Computed values

Cd3MgS3Se (Pmmm) by PET-MAD-S 1.6 (machine-learned potential) -> mean atomic volume 20.3 Å3/atom
Nb8Re (I4/mmm) by LDA -> mean atomic volume 17.0 Å3/atom
Co8Nb2TaW (P3m1) by AM05 -> N(E) within ~0.4 eV of EF 1.514 states/eV per atom
Mo3RuCN (Imm2) by vdW-DF3-opt1 -> calculated band gap 0.00 eV
ScNi2 (Fd-3m) by HSE (remark: without LO-TO splitting) -> highest-frequency Γ mode without LO–TO splitting 332 cm^-1
carbon diselenide (CSe2) (Cmce), at 3 GPa by HSE06+D3 -> calculated band gap 2.20 eV
AgAuBr5 (C2/m) by SevenNet-0 (machine-learned potential) -> bulk modulus 8 GPa
K2NbS4V (P-6m2) by TM (remark: doubtful: the gap is so narrow that the bands may be inverted) -> hole effective mass (harmonic mean over directions) 0.696 m_0
Li4S4Zr (I-42m) by TASK -> electron band mass 1.00 m_0
Ti5Co4Ag (P4/mmm), +0.5% uniaxial strain along [110] by GGA-PBEsol -> N(E) within ~0.2 eV of EF 1.184 states/eV per atom, max. atomic spin moment ms 0.599 μ_B, strain energy 0.113 meV atom⁻¹, tension-positive uniaxial stress 0.654 GPa
AsITe (P2_1/m) by SCAN -> electron band mass 0.24 m_0
AuIn5La (P4/mmm) by SevenNet-0 (machine-learned potential) -> Hill shear modulus 8.96 GPa, Hill-averaged Young's modulus 25.31 GPa, C11 57.74 GPa, C12 41.68 GPa, C13 44.45 GPa, C33 60.35 GPa